r2SCAN run on NbB2 (space group P6/mmm), Fe migration by the vacancy mechanism, on Nb's site, paired with a vacancy of Nb (remark: not checked against measurements; the ideal crystal is unstable in this method; an upper bound; activation energies built on it missed their lab check) finished: migration barrier within the (001) plane = 4.89 eV, E_m (3D), upper bound = 6.83 eV, E_saddle,max (solute hops) − E_min (solute–vacancy pair) = 1.28 eV
PBEsol on r2SCAN geometries run on palladium silicide (space group P-62m), Zn_{i} migration (remark: not checked against measurements; a lower path may be missing) finished: migration barrier within the (001) plane = 3.52 eV, E_m (3D), upper bound = 3.63 eV, dissolution energy of Zn at the rate-limiting saddle point (reference: bulk zinc) = 3.59 eV
PBEsol run on diffusion of the pair of substitutional C and a vacancy on Si sites in bulk MnP-type NiSi (remark: not checked against measurements) finished: E_m = 0.91 eV
PBEsol on r2SCAN geometries run on zirconium diboride (space group P6/mmm), Pd_{i} migration (remark: not checked against measurements) finished: migration barrier within the (001) plane = 3.21 eV, E_m (3D), upper bound = 3.41 eV, E_int − E_min, with E_int for the true interstitial and E_min for the lowest-energy form, on a host site = 2.87 eV, migration barrier for purely interstitial diffusion, without occupying a host lattice site = 0.35 eV
r2SCAN+rVV10 run on diffusion of the interstitial O in bulk NiAl (remark: the same calculation in r2SCAN missed its lab check) finished: E_m = 0.06 eV
optB86b-vdW on r2SCAN geometries run on iridium monosilicide (space group Pnma), vacancy-mediated migration of Ca, replacing silicon, paired with a silicon vacancy, b the shortest and c the longest axis (remark: not checked against measurements; the whole cell distorts, so it may depend on the cell's size; an upper bound; activation energies built on it missed their lab check) finished: migration energy along [010] = 2.17 eV, upper bound on the migration barrier within the (100) plane = 2.77 eV, E_m (3D), upper bound = 2.77 eV, E_saddle,max (solute hops) − E_min (solute–vacancy pair) = 0.85 eV
PBEsol on r2SCAN geometries run on NbC (space group Fm-3m), Be migration by the interstitial mechanism (remark: not checked against measurements; the ideal crystal is unstable in this method) finished: migration energy for three-dimensional diffusion = 2.26 eV, dissolution energy of Be at the rate-limiting saddle point (reference: bulk beryllium) = 5.06 eV
optB86b-vdW on r2SCAN geometries run on dititanium nitride (space group P42/mnm), vacancy-mediated migration of Pd, replacing titanium, with a titanium-site vacancy as its partner (remark: not checked against measurements; activation energies built on it missed their lab check) finished: migration energy for three-dimensional diffusion = 2.20 eV, E_saddle,max (solute hops) − E_min (solute–vacancy pair) = 1.09 eV
r2SCAN run on pentatitanium trisilicide (space group P63/mcm), Ir_{i} migration (remark: not checked against measurements; a structure wasn't relaxed in its final electronic state) finished: migration energy along [001] = 0.44 eV, migration energy for three-dimensional diffusion = 2.46 eV, dissolution energy of Ir at the rate-limiting saddle point (reference: bulk iridium) = 0.93 eV
RPBE on r2SCAN geometries run on zirconium disilicide (space group Cmcm), vacancy-mediated migration of Mo, on Zr's site, paired with a Zr vacancy, axes c < a < b (remark: not checked against measurements; an upper bound; activation energies built on it missed their lab check) finished: migration energy along [100] = 4.44 eV, upper bound on the migration barrier within the (010) plane = 4.62 eV, E_m (3D), upper bound = 5.53 eV, E_saddle,max (solute hops) − E_min (solute–vacancy pair) = 4.01 eV
optB86b-vdW on r2SCAN geometries run on MoC (space group P-6m2), Pt migration by the vacancy mechanism, on C's site, paired with a vacancy of C (remark: not checked against measurements; an upper bound; activation energies built on it missed their lab check) finished: migration barrier within the (001) plane = 3.18 eV, E_m (3D), upper bound = 4.35 eV, E_saddle,max (solute hops) − E_min (solute–vacancy pair) = 1.72 eV
r2SCAN run on TiSi2 (space group Cmcm), Li migration by the vacancy mechanism, on Si's site, paired with a vacancy of Si, axes a < c < b (remark: not checked against measurements; activation energies built on it missed their lab check) finished: migration energy along [100] = 0.81 eV, upper bound on the migration barrier within the (010) plane = 0.85 eV, E_m (3D), upper bound = 1.89 eV, E_saddle,max (solute hops) − E_min (solute–vacancy pair) = 0.30 eV
RPBE on r2SCAN geometries run on HfC (space group Fm-3m), Zn migration by the interstitial mechanism (remark: not checked against measurements) finished: migration energy for three-dimensional diffusion = 1.59 eV, dissolution energy of Zn at the rate-limiting saddle point (reference: bulk zinc) = 7.97 eV
r2SCAN run on tantalum carbide (space group Fm-3m), Ir_{i} migration (remark: not checked against measurements) finished: migration energy for three-dimensional diffusion = 1.80 eV, dissolution energy of Ir at the rate-limiting saddle point (reference: bulk iridium) = 10.99 eV, E_int − E_min, with E_int for the true interstitial and E_min for the lowest-energy form, on a host site = 0.24 eV, migration barrier for purely interstitial diffusion, without occupying a host lattice site = 1.55 eV
r2SCAN run on VN (space group P-6m2), Pd migration by the vacancy mechanism, on N's site, paired with a vacancy of N (remark: not checked against measurements; an upper bound; activation energies built on it missed their lab check) finished: migration barrier within the (001) plane = 3.57 eV, E_m (3D), upper bound = 3.88 eV, E_saddle,max (solute hops) − E_min (solute–vacancy pair) = 1.07 eV
RPBE on r2SCAN geometries run on zirconium carbide (space group Fm-3m), Cr_{i} migration (remark: not checked against measurements) finished: migration energy for three-dimensional diffusion = 1.27 eV, dissolution energy of Cr at the rate-limiting saddle point (reference: bulk chromium) = 7.15 eV
r2SCAN run on α-beryllium oxide, V_{Be}-mediated In_{Be} diffusion, path: the lowest for long-range travel within one plane, charge -1 (remark: not checked against measurements) finished: migration energy = 2.17 eV
RPBE on r2SCAN geometries run on RuAl (space group Pm-3m), Ga migration by the vacancy mechanism, on Al's site, paired with a vacancy of Al (remark: not checked against measurements; a structure wasn't relaxed in its final electronic state; an upper bound; activation energies built on it missed their lab check) finished: migration energy for three-dimensional diffusion = 2.95 eV, E_saddle,max (solute hops) − E_min (solute–vacancy pair) = 2.64 eV
PBEsol on r2SCAN geometries run on ruthenium monosilicide (space group Pm-3m), vacancy-mediated migration of Sb, from substitutional Sb on the Ru sublattice plus an Ru vacancy, the most stable pair having Sb on an Si site (remark: not checked against measurements; an upper bound; activation energies built on it missed their lab check) finished: migration energy for three-dimensional diffusion = 3.31 eV, E_saddle,max (solute hops) − E_min (solute–vacancy pair) = 1.06 eV
r2SCAN run on diffusion of the interstitial C in bulk RhAl (remark: this method missed its lab check) finished: E_m = 0.56 eV
optB86b-vdW on r2SCAN geometries run on tantalum disilicide (space group P6222), vacancy-mediated migration of Rh, replacing silicon, with a silicon-site vacancy as its partner (remark: not checked against measurements; activation energies built on it missed their lab check) finished: migration energy along [001] = 0.84 eV, E_m (3D), upper bound = 1.21 eV, E_saddle,max (solute hops) − E_min (solute–vacancy pair) = 0.76 eV
RPBE run on diffusion of the pair of substitutional Sb and a vacancy on Si sites along the coherent interface of C54 TiSi2(001) with O-terminated α-quartz SiO2(0001), 1:1 commensurate surface cells, twist angle 0.1°, in-plane strains of -2.9% and -3.4% in SiO2, axes chosen so that a < b < c (remark: the same calculation in r2SCAN missed its lab check; an idealized interface) finished: migration barrier along [110] = 2.23 eV, migration energy in the plane, orthogonal to [110] = 2.23 eV, minimum migration barrier over directions, relative to the bulk value = 1.33 eV, migration barrier in the easiest direction minus the bulk's, plus the segregation energy = -1.38 eV
rev-vdW-DF2 run on diffusion of the interstitial C along the coincidence interface of Al-terminated θ-CuAl2(001) with two sheets of graphene, 3:20 coincidence cell, 15° rotation, graphene strained 3.5% and -0.4% (remark: the same calculation in r2SCAN missed its lab check; an idealized interface) finished: migration barrier along [010] = 1.07 eV, migration barrier along [-100] = 1.07 eV, minimum migration barrier over directions, relative to the bulk value = 0.28 eV, migration barrier in the easiest direction minus the bulk's, plus the segregation energy = 0.44 eV
optB86b-vdW on r2SCAN geometries run on hafnium nitride (space group Fm-3m), Sb_{i} migration (remark: not checked against measurements) finished: migration energy for three-dimensional diffusion = 3.45 eV, dissolution energy of Sb at the rate-limiting saddle point (reference: bulk antimony) = 16.07 eV, E_int − E_min, with E_int for the true interstitial and E_min for the lowest-energy form, on a host site = 3.32 eV, migration barrier for purely interstitial diffusion, without occupying a host lattice site = 0.20 eV
r2SCAN run on Ti (space group P63/mmc), Fe migration by the vacancy mechanism, on Ti's site, paired with a vacancy of Ti (remark: not checked against measurements; a lower path may be missing) finished: migration barrier within the (001) plane = 0.85 eV, E_saddle,max (solute hops) − E_min (solute–vacancy pair) = 0.85 eV
RPBE on r2SCAN geometries run on ditantalum nitride (space group P-31m), In_{i} migration (remark: not checked against measurements) finished: migration barrier within the (001) plane = 1.44 eV, E_m (3D), upper bound = 2.95 eV, dissolution energy of In at the rate-limiting saddle point (reference: bulk indium) = 10.53 eV
PBEsol on r2SCAN geometries run on TaN (space group P-62m), Zr migration by the vacancy mechanism, on Ta's site, paired with a vacancy of Ta (remark: not checked against measurements; activation energies built on it missed their lab check) finished: migration barrier within the (001) plane = 3.68 eV, E_m (3D), upper bound = 4.17 eV, E_saddle,max (solute hops) − E_min (solute–vacancy pair) = 2.83 eV
RPBE on r2SCAN geometries run on OsAl (space group Pm-3m), Ga migration by the vacancy mechanism, on Os's site, paired with a vacancy of Os (remark: not checked against measurements; an upper bound; activation energies built on it missed their lab check) finished: migration energy for three-dimensional diffusion = 2.92 eV, E_saddle,max (solute hops) − E_min (solute–vacancy pair) = 2.20 eV
RPBE run on diffusion of the pair of substitutional As and a vacancy on Si sites in bulk tetragonal MoSi2 (remark: the same calculation in r2SCAN missed its lab check) finished: E_m = 0.83 eV
r2SCAN run on Nb2N (space group P-31m), Rh migration by the vacancy mechanism, on Nb's site, paired with a vacancy of Nb (remark: not checked against measurements; activation energies built on it missed their lab check) finished: migration barrier within the (001) plane = 2.99 eV, E_m (3D), upper bound = 3.22 eV, E_saddle,max (solute hops) − E_min (solute–vacancy pair) = 1.94 eV
PBEsol on r2SCAN geometries run on platinum dialuminide (space group Fm-3m), vacancy-mediated migration of Bi, replacing aluminum, with an aluminum-site vacancy as its partner (remark: not checked against measurements; activation energies built on it missed their lab check) finished: migration energy for three-dimensional diffusion = 0.96 eV, E_saddle,max (solute hops) − E_min (solute–vacancy pair) = 0.86 eV
r2SCAN+rVV10 run on diffusion of the interstitial C along the coincidence interface of C54 TiSi2(001) with two sheets of graphene, matched at 1:4 surface cells, rotated by 0.1°, graphene strained by -2.8% and -3.4%, with a the shortest axis and c the longest (remark: the same calculation in r2SCAN missed its lab check; an idealized interface; a path might leave an antisite behind; some host atoms leave their sites in the lowest form) finished: migration barrier along [110] = 1.77 eV, migration energy in the plane, orthogonal to [110] = 1.77 eV, minimum migration barrier over directions, relative to the bulk value = 0.78 eV, migration barrier in the easiest direction minus the bulk's, plus the segregation energy = -0.79 eV